[scalar-relativistic LDA] free pair of neutral potassium and mercury atoms, lowest electronic state found, head-on collision, by centre-of-mass energy (remark: not checked against measurements): apsis of the collision at 1 eV = 2.434 Å, apsis of the collision at 3 eV = 2.131 Å, apsis of the collision at 10 eV = 1.753 Å, apsis of the collision at 30 eV = 1.436 Å, apsis of the collision at 100 eV = 1.122 Å, apsis of the collision at 300 eV = 0.868 Å
[r2SCAN meta-GGA] monoclinic zirconium(IV) oxide (P2₁/c), gallium atom occupying a zirconium lattice site (GaZr), charge -1: separation between gallium and its 7th closest neighboring oxygen atom = 2.72 Å, Ga–O stretching force constant for the 7th nearest O atom = -1.7 eV/Å²
[r2SCAN+rVV10] bare Co(0001), C atom (bonded to 3 H and C) of intact adsorbed acetic acid, coverage 1.19 per nm²: smallest bonded C–H distance = 1.09 Å, longest C–H bond length = 1.10 Å, r(C-C) = 1.48 Å, z − z(top heavy atom of the adsorbate-free surface) = 3.9 Å
[B2GP-PLYP-D3(BJ)//ωB97X-D3(BJ)] GaCl₂(C₂H₄) + Cl channel of gas-phase GaCl₃(C₂H₄) dissociation (remark: not checked against measurements): bond dissociation energy D_0 = 4.13 eV
[r2SCAN+rVV10] SiO₂ glass, reaction Si-O + HF → Si-F + H-O of one molecule with one Si-O bond, at one 1.65 Å bond picked for a low product, with the attacked Si bonded to 4 O, and the leaving O to 2 Si at an angle of 157° to the bond, with the molecule beside it, before it reacts (remark: a learned potential made the glass): separation between the Si under attack and the departing O = 1.64 Å, r(Si_attacked–F_molecule) = 3.23 Å, internuclear distance r from the transferred H to the F of the attacking molecule = 0.95 Å, d(O_leaving–H_transferred) = 3.52 Å
[DD-r2SCAN] rutile SnO2 (P42/mnm), Mg on Sn's site, in its lowest form at each charge (remark: the supercell may bias an open shell's anisotropy; not checked against measurements): lowest principal value of the elastic dipole tensor for q = -1, EF = E_VBM (positive = expansive) = 0.1 eV, elastic dipole P_mid (intermediate eigenvalue, positive for outward expansion of the crystal), charge -1, EF = VBM = 0.8 eV, largest principal elastic dipole component, q = -1, Fermi level referenced to and set at the VBM (positive sign for lattice dilation) = 5.7 eV
[B2GP-PLYP-D3(BJ)//ωB97X-D3(BJ)] electron-impact ion-pair formation from gas-phase CF₃OCF=CF₂ giving CF₃OCCF₂⁺ and F⁻, parent molecule: perfluoro(methyl vinyl ether) (remark: not checked against measurements): thermodynamic threshold (T = 0 K) = 10.75 eV
[HSE06 ΔSCF on r2SCAN geometries] a-InGaZnO₄ at a low density of 5.24 g/cm³, defect-free, quenched sample 5 (remark: such values missed their lab check; a learned potential made the glass): Δ[EB(O 1s) − EB(In 3d)] (mean binding energies, relative to crystalline In₂O₃) = -0.02 eV, Δ[EB(O 1s) − EB(Ga 2p)] (mean binding energies, relative to crystalline β-Ga₂O₃) = -0.31 eV, Δ[EB(O 1s) − EB(Zn 2p)] (mean binding energies, relative to crystalline ZnO) = -0.35 eV
[ωB97X-D3(BJ)] gaseous SbFCl2⁻, doublet, anion of: dichlorofluoroantimony: harmonic frequency ω_1 (of 6 modes, lowest first) = 44 cm-1, harmonic frequency ω_2 (of 6 modes, lowest first) = 85 cm-1, harmonic frequency ω_3 (of 6 modes, lowest first) = 198 cm-1, harmonic frequency ω_4 (of 6 modes, lowest first) = 226 cm-1, harmonic frequency ω_5 (of 6 modes, lowest first) = 246 cm-1, harmonic frequency ω_6 (of 6 modes, lowest first) = 586 cm-1
[HSE06 + Boltzmann transport with a constant mean free path] hexagonal Au₂Nb (P6/mmm), r2SCAN structure (remark: the same calculation in r2SCAN missed its lab check; the lattice has imaginary phonons at 295 K in one or more functionals; a component's sign depends on the scattering that is assumed; so anisotropic that a polycrystal's value can lie far from the mean): ordinary low-field Hall coefficient RH for B ∥ a at 295 K (negative for electrons) = 0.029 ×10⁻¹⁰ m³/C, ordinary Hall coefficient R0 in the low-field limit (T = 295 K, H ∥ c, negative for electrons) = 21.1 ×10⁻¹⁰ m³/C, directionally averaged low-field Hall coefficient R0 at T = 295 K = 7.05 ×10⁻¹⁰ m³/C
[RPBE//rev-vdW-DF2] Ir(MeCp)(chd) adsorbed on Ir(111) precovered with 3.7 NH per nm², 1.61 nm² cell, chd: 1,3-cyclohexadiene (remark: the same calculation in rev-vdW-DF2 missed its lab check on clean surfaces; the search may have missed a lower arrangement of the layer): adsorption energy ΔE_ads (exothermic negative) = 0.36 eV
[RPBE] diffusion of the Si self-interstitial along the (101) twin boundary in C54 TiSi2, with a the shortest axis and c the longest (remark: not checked against measurements; may depend on the cell's width): migration barrier along [1̄01] = 0.32 eV, lowest-direction migration energy relative to bulk = 0.24 eV, migration barrier in the easiest direction minus the bulk's, plus the segregation energy = 0.51 eV